orthorhombic Ge<sub>2</sub>SnSiO<sub>8</sub> (Immm, No. 71)
functional: MS2
remark: doubtful: it includes the strain energy of another functional's geometry
energy of mixing from GeSiO4 and GeSnO4 in the Cmmm structure: 37.14 meV/atom